First-principles data

At the rev-vdW-DF2 level, interstitial O at the coincidence interface of Si-terminated CoSi2(111) with two sheets of graphene (one solute atom in 1.10 nm², cells matched 3:7 at the surfaces, in-plane twist 10.9°, graphene strains 0.1% and 0.1%) (remark: the same calculation in r2SCAN missed its lab check; an idealized interface, with no sites tried inside the graphene) shows a Rice–Wang ΔW_sep per solute atom (solute on the graphene fracture surface, < 0 if embrittling) of 3.32 eV.
At the RPBE level, interstitial oxygen at the coincidence boundary between RuAl(110) and the Si-terminated (111) surface of 3C-SiC (A = 1.64 nm² per solute, coincidence lattice of 13:20 surface meshes, azimuthal rotation 16.1°, SiC strained by 0.8% and -1.3%) (remark: the same calculation in r2SCAN missed its lab check; an idealized interface, with no sites tried inside the SiC) shows a solute-induced change in the work of separation per solute atom in the Rice-Wang model, solute on the RuAl side after fracture (negative = embrittling) of 0.01 eV.
According to RPBE, Cl at the coincidence interface of Mo(110) with N-terminated wurtzite AlN(000-1) (one solute atom per 0.84 nm², matched at 6:5 surface cells, rotated by 19.5°, AlN strained by 1.4% and -0.6%) (remark: the same calculation in r2SCAN missed its lab check; an idealized interface, with no sites tried inside the AlN; includes a transfer of charge that parted faces wouldn't have) has a solute-induced change in the work of separation per solute atom in the Rice-Wang model, solute on the AlN side after fracture (negative = embrittling) of -1.91 eV.
At the PBEsol level, Ta at the Mo(110)/TiN(111) coincidence interface with N-terminated TiN (A = 0.98 nm² per solute, coincidence lattice of 14:13 surface meshes, azimuthal rotation 0.8°, TiN strained by 0.2% and -2.7%) (remark: the same calculation in r2SCAN missed its lab check; an idealized interface, with no sites tried inside the TiN; the fracture surfaces are metastable) shows a solute-induced change in the work of separation per solute atom in the Rice-Wang model, solute on the TiN side after fracture (negative = embrittling) of -2.11 eV.